{"formula": "In2Ga2P3As", "sg": "Cmm2", "xc": "r2SCAN+rVV10", "volume per atom [Å³ per atom]": 23.3}